[DFT-r2SCAN] Ru6GeSi2 (P-62m, no. 189), constrained to the Pd6GeSi2 lattice: density of states within about 0.2 eV of the Fermi level = 0.894 states/eV per atom, spin polarisation near the Fermi level = -27.28 %, largest spin moment on one atom = 0.880 μB
[DFT-HSE06] SrZn3Al4 (P4/mmm, no. 123): formation energy = -0.15 eV/atom